First-principles data

compound  space group  functional  result
K4SnO3  Pbca  r2SCAN  formation energy -1.5 eV/atom
Ir3Rh5  P4/mmm  r2SCAN  shear modulus 190 GPa; Young's modulus 474 GPa; Poisson ratio 0.25; density 16.3 g/cm³; hydrostatic bulk modulus 317 GPa; universal anisotropy index 0.21
BaPt2Ge2  Cmcm  r2SCAN  colour CIELAB (L*) 75; colour CIELAB (a*) 1; colour CIELAB (b*) 8; colour CIELAB (C*) 8
V8C7  P4332  r2SCAN  mean Bader basin volume (V) 8.4 Å³; mean Bader basin volume (C) 10.8 Å³
Pt2MnCr  Pmmm  r2SCAN  states at Fermi level with spin-orbit coupling 0.56 per eV per atom; cohesive energy with spin-orbit coupling 4.85 eV/atom
BiAgPd4  C2/m  r2SCAN  electrons per atom (filled shells, Bi 6p) 3.0; band centre from the Fermi level (filled shells, Bi 6p) -4.39 eV
Au2AgY  Fm-3m  r2SCAN  elastic constant (C11) 109 GPa; elastic constant (C12) 98.2 GPa; elastic constant (C44) 30.5 GPa
SnPd2BaAs  I4/mmm  r2SCAN  states at the Fermi level 0.36 per eV per atom